1. Na3CrO8 (I-42m): DFT-PBEsol volume 11.4 Å³/atom